Computed values

When Li2RbPSeS3 (Cm) is calculated with HSE06 (remark: doubtful: it includes the strain energy of another functional's geometry), the mixing enthalpy with respect to I-42m Li2RbPS4 and I-42m Li2RbPSe4 is 2.623 meV per atom.